- Ge–Si bond cleavage in GeH(OH)2-SiH3 (SiGe cluster model) by HF2⁻ and NH4⁺ in aqueous solution, 3 further explicit waters, etchant at 1 mol/L, its parts already together, associative path: PBE0-D3(BJ)/SMD//B3LYP-D4 (remark: this method missed its lab check; ωB97M-V's barriers for Ge and SiGe are far above those from measured etch rates) overall free-energy barrier ΔG‡ (25 °C, largest climb from the reactants or any earlier minimum) 146.9 kJ mol⁻¹, log₁₀(k_TST/s⁻¹) per bond (25 °C, [preassociated etchant] = 1 M) -12.9
- Nb2N [P-31m], Pd migration by the vacancy mechanism, on Nb's site, paired with a vacancy of Nb: optB86b-vdW on r2SCAN geometries (remark: not checked against measurements) solute–vacancy binding energy (positive = attractive) 0.27 eV
- wurtzite GaN [P63mc], F on N's site next to Sc on Ga's site, charge 0: r²SCAN q_Bader(Ga) for one atom 2.3 Å from the defect center 1.45 e, q_Bader(Ga) for one atom 2.4 Å from the defect center 0.77 e, q_Bader(Ga) for one atom 2.5 Å from the defect center 1.66 e, q_Bader(N) for one atom 2.5 Å from the defect center -1.64 e, q_Bader(N) for one atom 2.8 Å from the defect center -1.66 e, mean Bader charge per atom for 2 N atoms lying 2.9 Å from the defect center -1.65 e
- bare Ru(0001), band of the rock of CH3 bonded to C (mixed with the twist of CH2 bonded to C and Zn; wag of CH2 bonded to C and Zn; the 4th highest in wavenumber of 4 such; 2 modes per cell) at the reacting site after the step ZnEt2 → ZnEt* + Et*, 1.0 nm² cell: rev-vdW-DF2 (remark: not checked against measurements; the product may have lower forms) infrared band strength per cell for out-of-plane polarisation 0.6 km/mol
- dangling bond on a Ga atom bonded to three N, with S added, near the interface of Si3N4 on the polar orientations of GaN, 0.6 Å into the GaN from interface 1, the Ga face, (0001), of GaN against Si3N4: TASK (remark: one site in one model; a lower structure may be missing; the passivant also bonds to other atoms; its rebonding leaves an atom further out short of a bond; the same calculation in HSE06 missed its lab check) defect transition level (+1/-1) above E_V of GaN 1.18 eV
- amorphous InGaZnO4 (a-InGaZnO4), interstitial H (charge 0; as H on metal; nearest metals Zn at 1.7 Å, Ga at 2.2 Å, Zn at 2.8 Å, Ga at 2.8 Å and Ga at 3.0 Å): HSE (remark: not checked against measurements; a learned potential made the glass) formation energy of this charge state above the mean of its two neighbours, positive if never stable, hydride only at -1 2.10 eV
- zincblende gallium monoarsenide, Br interstitial (Br_i), in the lowest form on its migration path: r²SCAN (remark: this method missed its lab check) relaxation volume in charge state +1 with the Fermi level at the valence band maximum 31.8 Å3, relaxation volume at charge +1, Fermi level at the bottom of the conduction band 49.5 Å3
- near-interface V_Al, SiO2 on the polar faces of Al0.25Ga0.75N, 1.4 Å into the Al0.25Ga0.75N from interface 2, the N face, (000-1), of Al0.25Ga0.75N against SiO2, at a site bonded to 4 N: HSE (remark: one site in one model; this method missed its lab check) ε_vert(-1→-2) − E_VBM(Al0.25Ga0.75N) 3.04 eV, ionic relaxation energy in charge state -2 after a vertical transition from charge state -1 0.93 eV, ε_vert(-2→-1) − E_VBM(Al0.25Ga0.75N) 1.35 eV, ionic relaxation energy in charge state -1 after a vertical transition from charge state -2 0.76 eV, ΔQ between the relaxed geometries of charge states -1 and -2 3.4 amu^½ Å
- clean Mo(110) surface after addition of 14.3 H/nm², recoil ejection of Mo from the surface, kick along the outward normal to the Mo atom, which has 10 Mo-Mo and 3 Mo-H bonds to the surface and lies 1.08 Å below the highest atom, 0.84 nm² cell at 0 K, one trajectory after a recoil of 8.582 eV: r2SCAN molecular dynamics restoring force on Mo at 13.97 fs 2.98 eV/Å, restoring force on Mo at 27.17 fs 2.41 eV/Å, restoring force on Mo at 42.57 fs 2.44 eV/Å, restoring force on Mo at 57.97 fs 2.53 eV/Å, restoring force on Mo at 77.77 fs 2.29 eV/Å, restoring force on Mo at 104.17 fs 1.59 eV/Å
- c-diindium trioxide, In vacancy complexed with a Ga dopant on an In site (V_In–Ga_In), on the In site with 6 O neighbours at a mean 2.19 Å and the In site with 6 O neighbours at a mean 2.19 Å, net spin 0 μB at charge -1 and 1 μB at charge -2, in a metastable form at charge -1: HSE (remark: a lower electronic state was found; one charge is never the lowest (negative U); from an extrapolated curve; such values missed their lab check) relaxation energy in charge state -2, from the equilibrium geometry of charge state -1 3.64 eV
- amorphous Ga-Zn oxide (Ga:Zn = 1:1), O atom (neighbours Ga at 1.85 Å (which has 3 O), Ga at 1.88 Å (4 O), Zn at 1.92 Å (3 O); 2.8 Å from the defect) at an O vacancy (charge 0; the missing O was bonded to 2 Ga and 2 Zn; nearest metals Zn at 1.7 Å, Ga at 1.8 Å, Ga at 1.8 Å, Zn at 2.6 Å and Zn at 3.1 Å), 1 eV broadening, energy scale calibrated to ZnO's measured peak: r2SCAN with half a core hole (remark: not checked against measurements; a learned potential made the glass) O K-edge absorption cross section at the 1st of 4 peaks 0.98 Mb, O K-edge XAS peak cross-section (peak 2 of 4) 0.96 Mb, oxygen K-edge X-ray absorption cross section at peak 3 of 4 0.66 Mb, peak absorption cross section σ_peak at the oxygen K edge (4th peak out of 4) 0.55 Mb
- adsorbate-free Rh(111), band of the antisymmetric C-H stretch of CH3 bonded to two Rh (one mode per cell) at the reacting site after the step OMe* → O* + CH3* (earlier: OMe is adsorbed alone), 1.0 nm² cell: GGA-PBEsol (remark: the product may have lower forms) average interatomic distance in the bonds that stretch 1.106 Å
- the aqueous conversion of [Bi(C2H3O2)(OH)(H2O)4]⁺ (pentagonal pyramidal, singlet, ligand bound by 1 carboxyl O) to [Bi(C2H3O2)(OH)(H2O)3]⁺ (pentagonal pyramidal, singlet, ligand bound by 2 carboxyl O), balanced by liquid water; ligand, in any protonation state: acetate: PBE0-D3(BJ)/SMD//B3LYP-D4 with no outer waters (remark: not checked against measurements) standard-state Gibbs free energy change (25 °C) -11.2 kJ mol⁻¹
- subsurface C interstitial in Ni-terminated δ-Ni2Si(100), axes b < a < c, 1.9 C atoms/nm², most stable site up to 2.15 Å deep: BEEF-vdW on rescaled rev-vdW-DF2 geometries (remark: the same calculation in rev-vdW-DF2 missed its lab check on pure metals) energy referenced to carbon adsorbed on the surface 0.48 eV
- wurtzite AlN [P63mc], Ge on Al's site next to Hf on Al's site, charge +1, spin 1/2, about C1 symmetry, nucleus: Al with 4 N at 1.88 to 1.89 Å, 3.16 Å from the atom with the most spin: HSE (remark: this charge is never the stable one) ²⁷Al C_Q 2.02 MHz, η_Q 0.59, Voronoi spin population of the atom 0.012 electrons, spin-up minus spin-down s occupation in the atom's PAW sphere 0.003 electrons, atomic p spin population ρ_p (PAW sphere) 0.004 electrons, integrated d spin density inside the atomic PAW sphere 0.001 electrons
- amorphous oxide of Ga and Zn in the atomic ratio 1:2, O atom (bonded to 1 Ga and 3 Zn; 3.04 Å from the defect) at interstitial H (charge +1; as a hydroxyl; nearest metals Ga at 2.4 Å, Zn at 2.5 Å, Zn at 2.6 Å, Zn at 2.8 Å and Ga at 2.9 Å): LAK on r2SCAN geometries (remark: such values missed their lab check; a learned potential made the glass; includes a lasting rearrangement of the glass; the sign means little, as η is near 1) C_Q (e²qQ/h) of ¹⁷O -2.20 MHz
- monoclinic hafnium(IV) oxide, La dopant on a Hf site complexed with a F dopant on an O site (La_Hf–F_O), charge -1, spin 1/2, on the O site with 3 Hf at a mean 2.08 Å, about C1 symmetry: HSE (remark: this charge is never the stable one) net unpaired spin on all fluorine atoms combined 0.01 electrons, net unpaired spin on all hafnium atoms combined 0.64 electrons, net unpaired spin on all lanthanum atoms combined 0.00 electrons, net unpaired spin on all oxygen atoms combined 0.35 electrons
- cubic rhodium monosilicide (RhSi) [P213, no. 198], B20 structure, in shear on (001) along [100], other stresses relaxed: r²SCAN linear-elastic shear modulus 103 GPa
- beta-trisilicon tetranitride [P63/m, no. 176], N vacancy complexed with a C dopant on a N site (V_N–C_N), on the N site with 3 Si neighbours at a mean 1.73 Å and the N site with 3 Si neighbours at a mean 1.74 Å, net spin 1 μB at charge +1 and 0 μB at charge 0, in a metastable form at charge +1: DD-r2SCAN (remark: one charge is never the lowest (negative U); such values missed their lab check) E_em^vert (e⁻ capture, initial q = +1) 4.24 eV, vertical absorption energy for exciting an electron from the defect at charge 0 to the conduction band 6.39 eV, classical (Franck-Condon) emission energy for radiative hole capture at charge 0 0.56 eV, vertical hole photoionization energy of the defect in charge state +1 2.71 eV
- baddeleyite (zirconium(IV) oxide), Ga dopant on a Zr site complexed with a Cl dopant on an O site (Ga_Zr–Cl_O), charge -1, spin 1/2, on the O site with 3 Zr at a mean 2.09 Å, about C1 symmetry, nucleus: Zr with 7 O at 2.03 to 2.32 Å, 3.97 Å from the atom with the most spin: HSE (remark: this charge is never the stable one) Voronoi spin population of the atom 0.023 electrons, spin-up minus spin-down s occupation in the atom's PAW sphere 0.002 electrons, integrated d spin density inside the atomic PAW sphere 0.018 electrons
- 4H-carborundum, Ir dopant on a Si site (Ir_Si), 4H polytype, charge 0, spin 1/2, on the hexagonal site of Si, about Cs symmetry, nucleus: Si with 4 C at 1.86 to 1.88 Å, 3.11 Å from the atom with the most spin, mean of 2 alike: DD-PBE0 on HSE06 geometries (remark: the isotropic part lacks core polarization) ²⁹Si isotropic hyperfine coupling constant -22.0 MHz, ²⁹Si dipolar hyperfine coupling T (A∥ = a_iso + 2T) -1.38 MHz
- activated complex through which RuCl4 and SiH2I2 exchange ligands in the gas phase to form RuCl3I and SiH2ClI, singlet path: ωB97X-D3(BJ) modulus of the imaginary frequency ω‡ 92 cm⁻¹, overall charge on the first reactant's atoms by Hirshfeld (stockholder) partitioning 0.01 e
- unpassivated Si(111) surface in the 2×2 adatom–rest-atom structure, surface Si atom (bonded to 3 Si, and to C of the adsorbate; 1.0 Å below the adsorbate-free surface's top heavy atom) beside intact adsorbed acetylacetone (enol), coverage 0.65 per nm²: PBEsol ΔSCF on r2SCAN+rVV10 geometries (remark: the real surface's full reconstruction is left out; at best metastable, as a reacted form is lower) BE(Si 2p3/2) relative to E_vac of the surface prior to adsorption (single-line experimental calibration) 104.30 eV, Si 2p3/2 binding energy shift relative to the substrate peak 0.07 eV
- an O vacancy near the interface of HfO2/SiO2 on Si0.75Ge0.25(001) strained to Si, 1.2 Å into the amorphous SiO2 from interface 1, the upper (001) face of Si0.75Ge0.25 against SiO2, total charge 0, reaction: Si-Si + HF → Si-F + H-Si: HSE (remark: one path at one site in one model; may include a change elsewhere in the stack; not checked against measurements) E_IS − E(site⁰) − E(HF, gas) -0.14 eV, ΔE_TS vs. neutral site + HF(g) 0.83 eV, energy of the reaction-path end point relative to the neutral site and HF at infinite separation -2.54 eV
- 2×2 In adatom structure of clean InN(0001), reaction HCl(g) → Cl* + H* (dissociative adsorption; Cl goes to the In adatom and H to the In rest atom) at an adatom and the nearest rest atom (bare In and bare In), 1.30 nm² cell: r2SCAN+rVV10 (remark: this method missed its lab check on barriers; a barrierless path may exist; the path was followed in a higher electronic state; the surface has already gained unpaired spins) activation barrier from the adsorbed state 0.07 eV
- α-cristobalite SiO2(101) with 4.9 single silanols per nm², band of the bend of OH bonded to Mg and Si (the higher in wavenumber of 2 such; one mode per cell) at the reacting site after the step Mg-O-H* + HfCl4 → Mg-O-HfCl3* + HCl (earlier: MgCp2 binds at O-H and loses Cp as CpH, then H2O replaces the grafted group's Cp with OH, releasing CpH), 1.6 nm² cell: GGA-PBEsol (remark: not checked against measurements; the product may have lower forms) infrared band strength per cell for out-of-plane polarisation 4.4 km/mol
- hydroxylated β-Ga2O3(010) with surface densities of 5.8 nm⁻² terminal OH and 5.8 nm⁻² bridging OH, etch step *Ga + *OH + HBr(g) → *Ga-Br + H2O(g) (HBr turning OH into H2O), 1.37 nm² cell: r2SCAN+rVV10 ZPE correction to E_ads (before reaction) 0.05 eV, zero-point vibrational energy (ZPVE) correction to the reaction energy, with reactants and products at infinite separation 0.04 eV
- non-crystalline GeO2, reaction Ge-O + CH3OH → Ge-OCH3 + H-O of one molecule with one Ge-O bond, at one 1.77 Å bond picked for a low product, with the attacked Ge bonded to 4 O, and the leaving O to 2 Ge at an angle of 111° to the bond: r2SCAN on r2SCAN+rVV10 geometries (remark: the same calculation in r2SCAN+rVV10 missed its lab check on reaction energies; a learned potential made the glass; other bonds change too; the attacked bond doesn't fully break) energy change on reaction, starting from the free gas and the gas-free glass (negative when favoured) -0.56 eV
- alpha-aluminum(III) oxide, Zr dopant on an Al site complexed with a La dopant on an Al site (Zr_Al–La_Al), charge -1, spin 1, about C1 symmetry, nucleus: Al with 6 O at 1.85 to 2.01 Å, 3.47 Å from the atom with the most spin: DD-PBE0 on HSE06 geometries (remark: the isotropic part lacks core polarization) ²⁷Al isotropic hyperfine coupling constant 8.21 MHz, b(²⁷Al) = (A_∥ − A_iso)/2 0.64 MHz
- TiN/o-Hf0.5Zr0.5O2/TiN stack in short circuit ((001)-oriented Pca2_1 film, N-terminated (111) electrodes), 8 cation planes thick, ordered alloy, rock-salt TiN strained to fit the film, abrupt single-domain model, polarization counted from cubic fluorite, with 1/2 O added for each outermost cation at its top interface, polarized toward the top interface: LDA on r2SCAN+rVV10 geometries (remark: not checked against measurements; an electrode reconstructed) E_⊥ in the film (normal to the film plane, negative if opposing P) 2.1 MV/cm
- the reaction Ni(CH2CHCH2)(Cp)* → Ni(CH2CHCH2)* + (Cp)* on Si-terminated NiSi2(111) precovered with 15.6 Ni per nm², 1.15 nm² cell: harmonic transition-state theory on rev-vdW-DF2 (remark: this method missed its lab check on clean surfaces' barriers; close to its periodic image, so may depend on the cell's size; may be too fast, as any rise to the separated fragments isn't counted) log₁₀ of the forward rate constant k_f (s⁻¹) at 200 °C 11.2, log₁₀ of the forward rate constant k_f (s⁻¹) at 300 °C 11.6, log₁₀ of the forward rate constant k_f (s⁻¹) at 400 °C 11.9, log10 of the reaction probability per incident gas molecule at 300 °C 0.0
- cubic zinc monoselenide (ZnSe) [F-43m, no. 216], in tension along [110], other stresses relaxed: r²SCAN σ_true at 30% tensile strain 9.70 GPa, σ_true at 32.5% tensile strain 9.59 GPa, σ_true at 35% tensile strain 9.40 GPa